Simulation summary

Formula	Space group	Case	Method	Remark	Net spin moment of the cell [μB]	Largest spin moment on one atom [μB]
trigonal BaTiP2S8	P-3, trigonal	Cu_i⁰ defect, 36-atom supercell	DFT (r2SCAN)	-	1	0.291
hexagonal LiNbO2	P63/mmc, hexagonal	Ru_Li defect, substituted fraction x = 1/8	r2SCAN+D3(BJ)	-	1	0.667
tetragonal Ag2CdSiSe4	I-42m, tetragonal	Pt_Ag defect, substituted fraction x = 1/8	DFT (PBEsol)	doubtful	0.243	0.090
triclinic Cu3Nb2O8	P-1, triclinic	Mo_Nb defect, substituted fraction x = 1/4	SOGGA11	not the ground state; doubtful: the moment doesn't fit the electron count, so bands are partly filled on this k-mesh	4.011	0.575
ZrO2	Pca21	Fe substituting for Zr, 1 in 8	DFT (r2SCAN)	-	4	3.204
monoclinic Pb2CoWO6	C2/m, monoclinic	Ga_Co defect, substituted fraction x = 1/4	SOGGA	not the ground state	8.001	2.459
monoclinic Rb2ThAg2Se4	C2/m, monoclinic	Sb_Se defect (4-fold site), 8.33% Sb substitution	DFT (r2SCAN)	-	1	0.273
LiSnBr3	P-1	S substituting for Br (next to 1 Li), 1 in 18	DFT (PBEsol)	doubtful: it relaxed to a cell whose proportions differ from the given one's by over 8%	1	0.213
Sr2CrNbO6	C2/m	S substituting for O (5-fold site), 1 in 18	N12	not the ground state	9	2.643
monoclinic In6AlP7	C2, monoclinic	Pb_In defect (site 3 of 3), substituted fraction x = 1/12	DFT (r2SCAN)	-	0.926	0.131
Na2YbCdSb2	Pmc21	Ag substituting for Cd, 1 in 4	PBEsol+D3(BJ)	doubtful; 4f moments left out	0.002	0.000
trigonal Cd2HgSeTe2	P3m1, trigonal	V_Cd⁰ defect (next to 4 Se), 36-atom supercell	DFT (PBEsol)	doubtful: the moment doesn't fit the electron count, so bands are partly filled on this k-mesh	0.902	0.108